low-density non-crystalline InGaZnO₄ (mass density 5.53 g/cm³), In atom (neighbours O at 2.03, 2.11, 2.12, 2.28 and 2.32 Å; nearest metal Ga at 2.98 Å; 2.58 Å from the defect) at an O vacancy (charge +2; the missing O was bonded to 2 In and 2 Zn; nearest metals In at 2.0 Å, Zn at 2.5 Å, In at 2.6 Å, Zn at 3.1 Å and Zn at 3.3 Å) / HSE06 ΔSCF on r2SCAN geometries (remark: not checked against measurements; a learned potential made the glass; includes a lasting rearrangement of the glass; without the cell's charged background, about 0.2 eV higher per unit of positive charge) / indium 3d core-level binding energy minus its mean value in the film without defects: 0.62 eV
the reaction Ir(MeCp)(chd)* → Ir(chd)* + (MeCp)* on Ir(111), chd: 1,3-cyclohexadiene / rev-vdW-DF2 (remark: this method missed its lab check; the path may rise further; only an estimate, as no saddle converged) / activation barrier relative to the adsorbed reactant: 0.32 eV / transition-state energy relative to the gas-phase reactant: -0.86 eV
reaction Ru(C2H5)Cp(CO)* → RuCp(CO)* + C2H5* on Ru(0001) / r2SCAN+rVV10//rev-vdW-DF2 (remark: this method puts whole depositions too far uphill) / ΔE_rxn (species adsorbed separately): -0.65 eV
gaseous SiO, name: silicon monoxide / r2SCAN-D4//ωB97X-D3(BJ) / adiabatic IP: 11.33 eV
Si(100)-(2×1):F with one F on each dimer atom, etch step (*Si)2(*SiF)Si• + CF4(g) → (*Si)2(*SiF)SiF + CF3(g) (the dangling bond taking F from CF4), surface area of 1.18 nm² per cell / r2SCAN+rVV10 / bond length of the newly formed Si–F bond in the product state: 1.60 Å
NiSi2 in Fm-3m, free-standing 0.47 nm diameter [110] nanowire, 5 atoms per repeat, as Ni2Si3 / DFT (r2SCAN) (remark: not checked against measurements; magnetic here, unlike the bulk, perhaps spuriously) / formation energy per atom relative to the bulk compound at 0 K (chemical potential of excess atoms taken from nickel metal): 1.202 eV per atom / surface energy per nominal area at 0 K (excess atoms referenced to Ni metal): 1.73 J/m2
a rearranged form of fluorinated monoclinic ZrO2(-111), with F, after replacing 1.5 O per nm² by 2 F each, 1.33 nm² cell / r2SCAN+rVV10 (remark: a rebuilt layer, which a real surface needn't reach) / ⟨q_Bader⟩ before modification, lifted surface Zr bonded to 2 added F: 2.78 e / ⟨q_Bader⟩ after modification, lifted surface Zr bonded to 2 added F: 2.87 e / mean length of the intact back bonds to F before the modification (lifted surface Zr bonded to 2 F of the added atoms): 2.151 Å / mean length of the intact back bonds to F after the modification (lifted surface Zr bonded to 2 F of the added atoms): 2.086 Å
SiH₂F₂* → SiHF₂* + H* on W(110) / rev-vdW-DF2 (remark: this method missed its lab check; it probably has a faster way to split) / activation barrier relative to the adsorbed reactant: 0.06 eV / transition-state energy relative to the gas-phase reactant: -2.21 eV
aqueous Si(OSiH₃)₂(OH)-OSiH₃ + H₃PO₄ + H₃O⁺ reaction (Si–O cleavage, SiO₂ cluster model), associative route in 1 M pre-associated etchant with 3 extra explicit solvent waters / LC-ωPBE-D3(BJ)/SMD//B3LYP-D4 (remark: this method missed its lab check) / overall free-energy barrier ΔG‡ (25 °C, largest climb from the reactants or any earlier minimum): 64.8 kJ/mol / common logarithm of the transition-state theory (TST) rate per bond per second with 1 molar pre-associated etchant at 25 °C: 1.4
the gas-phase dissociative electron attachment e⁻ + RuFCl → RuCl⁻ + F / ωB97M-V//ωB97X-D3(BJ) (remark: not checked against measurements) / minimum energy thermochemically required for the reaction at 0 K: 3.48 eV
gaseous WO2(OMe)2, name: dimethoxodioxotungsten / binary-encounter-Bethe (BEB) theory on Hartree-Fock orbitals with an ωB97M-V threshold (remark: not checked against measurements; Hartree-Fock's electronic state may differ from DFT's) / total ionisation cross section σ_ion for 12 eV electrons: 0.0955 Å² / total ionisation cross section σ_ion for 15 eV electrons: 0.757 Å² / total ionisation cross section σ_ion for 20 eV electrons: 3.21 Å² / total ionisation cross section σ_ion for 30 eV electrons: 7.80 Å² / total ionisation cross section σ_ion for 50 eV electrons: 12.3 Å² / total ionisation cross section σ_ion for 70 eV electrons: 13.8 Å²
Al replacing Ru at the coincidence heterointerface of RuAl(110) and the Ta-terminated (0001) face of WC-prototype TaN, Γ = 1/1.51 nm⁻² (antisite atoms), 6:10 surface-cell registry, azimuthal rotation 24.7°, TaN strained 1.6% and -0.5% / RPBE (remark: not checked against measurements; an idealized interface, with no sites tried inside the TaN) / solute binding energy at the most stable site relative to a substitutional site in bulk RuAl, negative if bound: 0.03 eV
S substituting for Ti at the metastable form of the coincidence interface of C54 TiSi2(001) with N-terminated TiN(111), one solute atom per 1.38 nm², matched at 7:19 surface cells, rotated by 4.2°, TiN strained by -3.1% and -3.6%, with a the shortest axis and c the longest / DFT (r2SCAN) (remark: not checked against measurements; an idealized interface, with no sites tried inside the TiN; the clean interface may be only metastable; the fracture surfaces are metastable; the conductor would break within itself first) / substitutional-solute segregation energy to the TiSi₂ fracture surface from bulk TiSi₂ (negative for favorable segregation): -7.70 eV
gas-phase ion-pair formation e⁻ + HfCl2(OMe)2 → HfCl2(OMe)⁺ + OCH3⁻ + e⁻ / B2GP-PLYP-D3(BJ)//ωB97X-D3(BJ) (remark: not checked against measurements) / minimum energy thermochemically required for the reaction at 0 K: 10.93 eV
gaseous CF2ClCF2Cl, name: 1,2-dichlorotetrafluoroethane / CCSD(T)//ωB97X-D3(BJ) (remark: not checked against measurements) / adiabatic electron affinity (anion strongly elongated): 0.65 eV / E(neutral) − E(anion) at the optimised anion geometry (strongly stretched): 2.87 eV
amorphous HfSiO4, reaction Hf-O + H2 → Hf-H + H-O of one molecule with one Hf-O bond, at one 2.24 Å bond picked as typical, with the attacked Hf bonded to 6 O, and the leaving O to 1 Si and 2 Hf at angles of 104° and 127° to the bond / r2SCAN on r2SCAN+rVV10 geometries (remark: the same calculation in r2SCAN+rVV10 missed its lab check on reaction energies; a learned potential made the glass; other bonds change too; the search is unsure in glasses with a metal; the attacked bond doesn't fully break) / ΔEr with respect to the isolated gas molecule and the empty glass host (exothermic if < 0): 1.53 eV